DFT results

crystal	symmetry	system	theory	remark	result
VPd6Au2	C2/m	-	r2SCAN	-	density of states within about 0.2 eV of the Fermi level 0.828 states/eV per atom; spin polarisation near the Fermi level 36.56 %; largest spin moment on one atom 1.734 μB
BaYCo2O5	P4/mmm	spins alternating (001) planes	r2SCAN	-	density of states within about 0.2 eV of the Fermi level 0.624 states/eV per atom; largest spin moment on one atom 2.317 μB
CuPt-ordered In2AsSb	-	at 2 GPa	r2SCAN	-	density of states within about 0.2 eV of the Fermi level 0.021 states/eV per atom
Hf2GaN	R-3m	-1.5% uniaxial strain along [11-20]	optB88-vdW	-	density of states within about 0.2 eV of the Fermi level 0.342 states/eV per atom; mean Fermi velocity 5.115 10⁵ m/s
MnIr2Ge	Fm-3m	on the lattice of ZnIr2Ge	HSE06	-	density of states within about 0.2 eV of the Fermi level 0.231 states/eV per atom; spin polarisation near the Fermi level 96.01 %; largest spin moment on one atom 4.060 μB
MnRuIr4	P2/m	-	PBEsol+SOC	-	density of states within about 0.2 eV of the Fermi level 0.931 states/eV per atom; largest spin moment on one atom 1.972 μB; largest orbital moment on one atom, in size 0.076 μB
WCu3	Fm-3m	-	WC	-	density of states within about 0.2 eV of the Fermi level 0.605 states/eV per atom; mean Fermi velocity 3.373 10⁵ m/s
SRO	P63mc	at 10 GPa	WC	-	density of states within about 0.2 eV of the Fermi level 0.671 states/eV per atom
MoNbAs3	C2/m	-0.8% biaxial strain in the (100) plane	HSE06	-	density of states within about 0.2 eV of the Fermi level 0.342 states/eV per atom
Ti2Cu2Co2ZnAl	P-4m2	-	PBEsol	-	density of states within about 0.2 eV of the Fermi level 0.910 states/eV per atom; shear modulus (Hill average) 61.36 GPa; Young's modulus (Hill average) 164.5 GPa; elastic constant C11 280.6 GPa; elastic constant C12 83.00 GPa; elastic constant C13 152.8 GPa
Ba2C2I	C2/c	-	SG4	-	density of states within about 0.2 eV of the Fermi level 0.460 states/eV per atom
C40 titanium disilicide	-	at 3 GPa	WC	-	density of states within about 0.2 eV of the Fermi level 0.392 states/eV per atom
FeCo8	I4/mmm	+0.8% uniaxial strain along [100]	PBEsol	-	density of states within about 0.2 eV of the Fermi level 1.053 states/eV per atom; spin polarisation near the Fermi level -69.48 %; largest spin moment on one atom 2.549 μB; energy relative to the unstrained cell 0.551 meV/atom; uniaxial stress, positive in tension 2.193 GPa
HfPtTe4	P2/m	on the lattice of TiPtTe4	LDA	-	density of states within about 0.2 eV of the Fermi level 0.452 states/eV per atom
MgZnPt3Si	R3m	-	optB86b-vdW	doubtful	density of states within about 0.2 eV of the Fermi level 0.187 states/eV per atom
Co4Ga3Al	R-3m	at 4.5 GPa	r2SCAN	-	density of states within about 0.2 eV of the Fermi level 0.546 states/eV per atom
Mo6SnPb	Pm-3	-	r2SCAN+rVV10	-	density of states within about 0.2 eV of the Fermi level 0.553 states/eV per atom
Cd2MnReO6	Fm-3m	-	r2SCAN-L	doubtful	density of states within about 0.2 eV of the Fermi level 0.432 states/eV per atom; spin polarisation near the Fermi level -3.59 %; largest spin moment on one atom 2.860 μB
cubic perovskite barium bismuthate	-	at 2 GPa	WC	-	density of states within about 0.2 eV of the Fermi level 0.165 states/eV per atom
NaCl-type cadmium telluride	-	-0.75% biaxial strain in the (110) plane	SCAN	-	density of states within about 0.2 eV of the Fermi level 0.433 states/eV per atom; mean Fermi velocity 5.455 10⁵ m/s; energy relative to the unstrained cell 1.153 meV/atom; mean in-plane stress, positive in tension -0.653 GPa
Ti3Co5Al2	P4/mmm	+2.4% biaxial strain in the (001) plane, other dimensions held	r2SCAN	-	density of states within about 0.2 eV of the Fermi level 0.360 states/eV per atom; spin polarisation near the Fermi level 81.20 %; largest spin moment on one atom 1.373 μB
WC-type tungsten mononitride	-	-	HSE06	-	density of states within about 0.2 eV of the Fermi level 0.421 states/eV per atom; mean Fermi velocity 8.640 10⁵ m/s
Mn2FeAs	F-43m	-	r2SCAN	doubtful	density of states within about 0.2 eV of the Fermi level 0.431 states/eV per atom; mean Fermi velocity 2.756 10⁵ m/s; spin polarisation near the Fermi level 97.75 %; largest spin moment on one atom 3.010 μB
CaPt2AlSn	P4/nmm	+2% uniaxial strain along [110], other dimensions held	WC	-	density of states within about 0.2 eV of the Fermi level 0.568 states/eV per atom
CrRu3	Pmm2	-	PBEsol	-	density of states within about 0.2 eV of the Fermi level 0.980 states/eV per atom; mean Fermi velocity 3.917 10⁵ m/s
ZnScBi	P4/nmm	-	vdW-DF2	-	density of states within about 0.2 eV of the Fermi level 0.415 states/eV per atom
Zr4NiPtGe2Si2	Cm	-	LDA	-	density of states within about 0.2 eV of the Fermi level 0.498 states/eV per atom
CoNi4	R-3m	+2.4% uniaxial strain along [0001], other dimensions held	PBEsol	-	density of states within about 0.2 eV of the Fermi level 1.369 states/eV per atom; spin polarisation near the Fermi level -75.48 %; largest spin moment on one atom 1.689 μB; energy relative to the unstrained cell 7.429 meV/atom; uniaxial stress, positive in tension 9.617 GPa
Zr2N2Te	P-3m1	+1.5% uniaxial strain along [11-20], other dimensions held	PBEsol	-	density of states within about 0.2 eV of the Fermi level 0.141 states/eV per atom; energy relative to the unstrained cell 2.661 meV/atom; uniaxial stress, positive in tension 3.504 GPa
Hf2PtNiSi4	Pm	+1.5% biaxial strain in the (001) plane	revTPSS	-	density of states within about 0.2 eV of the Fermi level 0.300 states/eV per atom
SbB3P3As	Cm	-	PBEsol	-	density of states within about 0.2 eV of the Fermi level 0.214 states/eV per atom
GaAl3N3As	P3m1	-	WC	-	density of states within about 0.2 eV of the Fermi level 0.159 states/eV per atom